Ni$_{4}$RhTa (F$\bar{4}$3m, #216) / DFT-LDA / mean density of states in a window of roughly ±0.4 eV centred on E$_{F}$: 1.174 states/eV per atom
TiTa (P4/nmm), (100) surface, 4.9 Å film / r²SCAN / workfunction: 3.53 eV
Ag2AlGaSSe3 (P1) / GGA-PBEsol / electron effective mass m*: 0.11 m_e
Cu2ZnO3 (Pmmn), (100) surface, 7.8 Å film / WC (remark: doubtful: it includes the strain energy of another functional's geometry) / surface energy σ: 1.07 J m-2
SnSCNF (Pnma) / optPBE-vdW / calculated E$_{gap}$: 2.87 eV
NiCeAs (P$\bar{6}$m2, #187), neutral Ce-site vacancy, 24 atoms per supercell / r²SCAN / mean density of states in a window of roughly ±0.4 eV centred on E$_{F}$: 1.100 states/eV per atom / spin polarisation of the electronic states near the Fermi level: 64.89 % / net spin magnetic moment per cell: 4.934 μB / max. atomic spin moment m$_{s}$: 0.781 μB
Al$_{2}$Pt$_{3}$Ca (P6/mmm, #191) / DFT-LDA / mean atomic volume: 17.1 Å^3/atom
CaFeRuSiP (Imm2) / DFT-LDA / mean density of states in a window of roughly ±0.4 eV centred on E$_{F}$: 0.648 states/eV per atom